Formula	Case	Theory	Remark	Result
a free-standing (001) film of 6 cation layers cut from antipolar orthorhombic (Pbca) ZrO2	indexed on a 10.1 × 5.3 × 5.1 Å cell, bare, doped with 1 Ge for Zr per 53 Å² cell, dopants in the second cation layer	r²SCAN on r²SCAN+rVV10 geometries	not checked against measurements	E_sol (from rutile GeO2, releasing m-ZrO2) 0.323 eV per Ge; doping-induced change in the vacuum level difference (dopant-side surface minus opposite surface) 0.97 eV
free-standing (111) slab of monoclinic (P21/c) Hf0.5Zr0.5O2 with 6 cation layers	Hf and Zr in alternate planes, bare, doped with 1 Ge for Hf per 49 Å² cell, dopants in the second cation layer	one-shot HSE06 on r²SCAN+rVV10 orbitals and geometries	not checked against measurements	E_sol (from rutile GeO2, releasing m-HfO2) 0.700 eV per Ge
a free-standing (101) film of 6 cation layers cut from anatase (I41/amd) TiO2	2×1 cell, bare, doped with 1 Ge for Ti per 39 Å² cell, dopants in the outermost cation layer	PBEsol on r²SCAN+rVV10 geometries	not checked against measurements	solution energy (taking up rutile GeO2 and giving off rutile TiO2) 0.411 eV per Ge; doping-induced change in the vacuum level difference (dopant-side surface minus opposite surface) 0.10 eV